Calculated properties

[rVV10] MgAu2F8 [C2/m]: heat of formation = -1.82 eV/atom
[GW (G0W0@HSE06)] Sc2SSeH2 [P-3m1, trigonal]: calculated direct band gap = 2.346 eV